{"compound": "4H-SiC", "space_group": "P63mc", "system": "B on C's site next to Mg on Si's site, on the hexagonal site of Si and the quasi-cubic site of C, net spin 2 μB at charge +1 and 1 μB at charge 0, in a metastable form at charge +1", "method": "HSE06 hybrid DFT", "remark": "one charge is never the lowest (negative U); such values missed their lab check", "emission bandwidth at 0 K for electron capture by a center of charge +1 [eV]": 0.35}
{"compound": "beta-Si3N4", "system": "missing N atom paired with a H interstitial defect, 3-coordinate N site, mean N–Si bond length 1.74 Å, spin-only moments 1 μB (charge -1) and 0 μB (charge -2), charge -1 in a higher-lying local minimum", "method": "HSE06 hybrid DFT", "remark": "one charge is never the lowest (negative U); such values missed their lab check", "emission bandwidth at 0 K for electron capture by a center of charge -1 [eV]": 0.61, "full width at half maximum of the emission band at 0 K for hole capture at charge -2 [eV]": 0.59}
{"compound": "m-ZrO2", "system": "N incorporated on the O sublattice, 3-coordinate O site, mean O–Zr bond length 2.09 Å, spin-only moments 1 μB (charge +2) and 0 μB (charge +1), charge +1 in a higher-lying local minimum", "method": "HSE06 hybrid DFT", "remark": "it has rearranged away from the named sites; one charge is never the lowest (negative U); such values missed their lab check", "emission bandwidth at 0 K for electron capture by a center of charge +2 [eV]": 0.44}
{"compound": "alpha-Al2O3", "system": "vanadium incorporated on the Al sublattice, overall spin moment 2 μB when the defect charge is 0, 3 μB when it is -1", "method": "HSE06 hybrid DFT", "remark": "such values missed their lab check", "emission bandwidth at 0 K for electron capture by a center of charge 0 [eV]": 0.77, "full width at half maximum of the emission band at 0 K for hole capture at charge -1 [eV]": 0.76}
{"compound": "monoclinic HfO2", "space_group": "P21/c", "system": "Ba on Hf's site next to Ta on Hf's site, net spin 1 μB at charge +2 and 0 μB at charge +1", "method": "HISS", "remark": "such values missed their lab check", "emission bandwidth at 0 K for electron capture by a center of charge +2 [eV]": 0.58}
{"compound": "HfZrO4", "space_group": "Pc, No. 7", "system": "Mg incorporated on the Hf sublattice paired with a missing O atom, O position, neighbour shell 2 Hf + 2 Zr averaging 2.19 Å, spin moment 1 μB at q = -1, 0 μB at q = -2, metastable at q = -1", "method": "HISS", "remark": "the host also self-traps holes; such values missed their lab check", "full width at half maximum of the emission band at 0 K for hole capture at charge -2 [eV]": 0.51}
{"compound": "argutite (GeO2)", "system": "Cr incorporated on the Ge sublattice, overall spin moment 1 μB when the defect charge is +1, 2 μB when it is 0", "method": "HSE06 hybrid DFT", "remark": "such values missed their lab check", "emission bandwidth at 0 K for electron capture by a center of charge +1 [eV]": 0.59}
{"compound": "hexagonal La2O3", "system": "C incorporated on the La sublattice, overall spin moment 0 μB when the defect charge is +1, 1 μB when it is 0", "method": "HISS", "remark": "one charge is never the lowest (negative U); the host also self-traps holes; such values missed their lab check", "full width at half maximum of the emission band at 0 K for hole capture at charge 0 [eV]": 0.47}
{"compound": "α-quartz SiO2", "space_group": "P3_221, No. 154", "system": "F interstitial defect, overall spin moment 1 μB when the defect charge is 0, 0 μB when it is -1", "method": "DD-r²SCAN", "remark": "such values missed their lab check", "emission bandwidth at 0 K for electron capture by a center of charge 0 [eV]": 0.64, "full width at half maximum of the emission band at 0 K for hole capture at charge -1 [eV]": 0.59}
{"compound": "Si2N2O", "space_group": "Cmc21", "system": "Cu on Si's site, net spin 1 μB at charge -2 and 0 μB at charge -3", "method": "r2SCAN meta-GGA", "remark": "such values missed their lab check", "full width at half maximum of the emission band at 0 K for hole capture at charge -3 [eV]": 0.51}
{"compound": "zircon-type HfSiO4", "system": "Sn incorporated on the Hf sublattice, overall spin moment 0 μB when the defect charge is 0, 1 μB when it is -1", "method": "DD-r²SCAN", "remark": "one charge is never the lowest (negative U); such values missed their lab check", "emission bandwidth at 0 K for electron capture by a center of charge 0 [eV]": 0.70, "full width at half maximum of the emission band at 0 K for hole capture at charge -1 [eV]": 0.67}
{"compound": "zinc-blende SiGe", "space_group": "F-43m", "system": "Sb on Si's site next to a vacancy of Si, an ordered alloy, net spin 0 μB at charge +1 and 1 μB at charge 0", "method": "HSE06 hybrid DFT", "remark": "the same atoms are lower as another defect; the spin is unsure; such values missed their lab check", "emission bandwidth at 0 K for electron capture by a center of charge +1 [eV]": 0.10, "full width at half maximum of the emission band at 0 K for hole capture at charge 0 [eV]": 0.08}
{"compound": "wurtzite AlN", "space_group": "P63mc", "system": "interstitial N, net spin 1 μB at charge 0 and 0 μB at charge -1", "method": "DD-r²SCAN", "remark": "such values missed their lab check", "full width at half maximum of the emission band at 0 K for hole capture at charge -1 [eV]": 0.53}
{"compound": "zinc-blende ZnS", "space_group": "F-43m", "system": "vacancy of S, net spin 1 μB at charge -1 and 0 μB at charge -2", "method": "r2SCAN meta-GGA", "remark": "such values missed their lab check", "full width at half maximum of the emission band at 0 K for hole capture at charge -2 [eV]": 0.24}
{"compound": "Si", "system": "substitutional Bi impurity paired with a C interstitial defect, overall spin moment 1 μB when the defect charge is 0, 0 μB when it is -1", "method": "r2SCAN meta-GGA", "remark": "such values missed their lab check", "emission bandwidth at 0 K for electron capture by a center of charge 0 [eV]": 0.10, "full width at half maximum of the emission band at 0 K for hole capture at charge -1 [eV]": 0.11}
{"compound": "GaN", "system": "As incorporated on the N sublattice paired with a missing N atom, net magnetization 0 μB (q = +1), 1 μB (q = 0), metastable geometry for q = +1", "method": "HSE06 hybrid DFT", "remark": "such values missed their lab check", "full width at half maximum of the emission band at 0 K for hole capture at charge 0 [eV]": 0.39}
{"compound": "cubic Y2O3", "space_group": "Ia-3, No. 206", "system": "missing Y atom, at the Y site with 6 O neighbors (average distance 2.28 Å), spin moment 1 μB in the -2 charge state and 0 μB in the -3 charge state", "method": "HSE06 hybrid DFT", "remark": "one charge is never the lowest (negative U); such values missed their lab check", "emission bandwidth at 0 K for electron capture by a center of charge -2 [eV]": 0.57}
{"compound": "GaAs", "system": "Ir incorporated on the Ga sublattice, overall spin moment 2 μB when the defect charge is 0, 3 μB when it is -1", "method": "HSE06 hybrid DFT", "remark": "the spin is unsure; such values missed their lab check", "emission bandwidth at 0 K for electron capture by a center of charge 0 [eV]": 0.11, "full width at half maximum of the emission band at 0 K for hole capture at charge -1 [eV]": 0.11}
{"compound": "monoclinic Ga2O3", "system": "Co incorporated on the Ga sublattice, 6-coordinate Ga site, mean Ga–O bond length 2.00 Å, spin-only moments 2 μB (charge 0) and 3 μB (charge -1), charge 0 in a higher-lying local minimum", "method": "HISS", "remark": "a lower electronic state was found; the host also self-traps holes; such values missed their lab check", "full width at half maximum of the emission band at 0 K for hole capture at charge -1 [eV]": 0.58}
{"compound": "cubic C", "space_group": "Fd-3m, No. 227", "system": "C self-interstitial, overall spin moment 1 μB when the defect charge is +1, 0 μB when it is 0", "method": "r2SCAN meta-GGA", "remark": "the spin is unsure; may be a broken-symmetry spin state; such values missed their lab check", "emission bandwidth at 0 K for electron capture by a center of charge +1 [eV]": 0.23}
{"compound": "MgO", "system": "Au incorporated on the Mg sublattice, overall spin moment 0 μB when the defect charge is +3, 1 μB when it is +2", "method": "HSE06 hybrid DFT", "remark": "such values missed their lab check", "emission bandwidth at 0 K for electron capture by a center of charge +3 [eV]": 0.82}
{"compound": "cubic CaF2", "space_group": "Fm-3m, No. 225", "system": "H interstitial defect, overall spin moment 1 μB when the defect charge is 0, 0 μB when it is -1", "method": "HISS", "remark": "one charge is never the lowest (negative U); such values missed their lab check", "emission bandwidth at 0 K for electron capture by a center of charge 0 [eV]": 0.74, "full width at half maximum of the emission band at 0 K for hole capture at charge -1 [eV]": 0.75}
{"compound": "CuAu-I ordered InGaAs2", "system": "Cr incorporated on the Ga sublattice, overall spin moment 3 μB when the defect charge is 0, 4 μB when it is -1", "method": "DD-r²SCAN", "remark": "such values missed their lab check", "full width at half maximum of the emission band at 0 K for hole capture at charge -1 [eV]": 0.10}
{"compound": "InP", "system": "Ru incorporated on the In sublattice, overall spin moment 0 μB when the defect charge is +1, 1 μB when it is 0", "method": "HSE06 hybrid DFT", "remark": "such values missed their lab check", "emission bandwidth at 0 K for electron capture by a center of charge +1 [eV]": 0.14, "full width at half maximum of the emission band at 0 K for hole capture at charge 0 [eV]": 0.14}